Simulation summary

binary-encounter-Bethe (BEB) theory on Hartree-Fock orbitals with an ωB97M-V threshold predicts that gaseous C6F14 (name: perfluorohexane) (remark: not checked against measurements; its ionization threshold is unsure) has a 15 eV total electron ionisation (EI) cross-section of 0.119 Å², a 20 eV total electron ionisation (EI) cross-section of 0.726 Å², a 30 eV total electron ionisation (EI) cross-section of 5.85 Å², a 50 eV total electron ionisation (EI) cross-section of 13.4 Å², a 70 eV total electron ionisation (EI) cross-section of 17.2 Å² and a 100 eV total electron ionisation (EI) cross-section of 19.4 Å². r2SCAN+rVV10 predicts that the reaction [C2H5S]* + HfCp(NMe2)3 → NMe2* + [C2H5S]Hf(C5H5)(NMe2)2 (HfCp(NMe2)3 = (cyclopentadienyl)tris(dimethylamido)hafnium) at a full inhibitor layer of ethanethiol (bound by EtSH → C2H5S* + ½ H2; 6.1 per nm²) on bare Cu(111) (1.48 nm² cell) (remark: not checked against measurements; a surface atom is drawn up, over an unknown barrier) has a ΔE<sub>rxn</sub> (separated reactants → adsorbed products) of 2.16 eV.